- 3C-SiC in F-43m, +1.5% uniaxial strain along [110], other dimensions held: GFN1-xTB (tight binding) (remark: doubtful: the result may have an error that comes from the set-up or the analysis) electron band mass 0.43 m_0; vs experiment: unstrained SiC (3C, F-43m): electron mass = 0.32 m_e (conductivity)
- AlB$_{3}$N$_{4}$ in Pm, no. 6, -2% uniaxial strain along [100]: HSE06@PBE calculated energy band gap 4.18 eV
- FeCr$_{2}$AuO$_{4}$ in C2/m, no. 12: DFT-PBE a-axis lattice constant 12.13 Å, lattice constant b 3.008 Å, unit cell dimension c 5.186 Å, density ρ 7.457 g cm⁻³, average nearest-neighbour interatomic distance 1.975 Å, lattice angle β of the conventional cell 98.16 deg
- VMoN$_{2}$ in P4/mmm, no. 123: DFT-PBEsol (remark: doubtful) mean density of states in a window of roughly ±0.2 eV centred on E$_{F}$ 0.755 states/eV per atom
- WZ indium phosphide: PET-OMAD-S+D3(BJ) (machine-learned potential) Voigt–Reuss–Hill shear modulus 30.22 GPa, Young's modulus (Voigt–Reuss–Hill average) 79.20 GPa, elastic modulus C$_{11}$ 111.0 GPa, elastic modulus C$_{12}$ 52.70 GPa, elastic modulus C$_{13}$ 42.49 GPa, elastic modulus C$_{33}$ 130.2 GPa; vs experiment: InP (F-43m): shear modulus = 33 GPa; InP (zincblende, F-43m): Young's modulus = 92 GPa (single crystal, 300 K, any direction within (111) plane, derived from measured elastic constants, ultrasound velocity)
- SnPd$_{2}$Au$_{2}$Sb in Pmm2, no. 25: DFT-PBE mean density of states in a window of roughly ±0.4 eV centred on E$_{F}$ 0.503 states/eV per atom
- Al$_{2}$Mo$_{3}$Nb$_{3}$ in Pmm2, no. 25: PET-MAD-S 1.6 (machine-learned potential) volume 16.3 Å³ per atom
- CdZn$_{2}$Se$_{3}$ in Cmc2$_{1}$, no. 36, on the lattice of Zn2CdS3: DFT-r2SCAN average nearest-neighbour interatomic distance 2.371 Å, avg. NN distance at the Se site (4 neighbors) 2.406 Å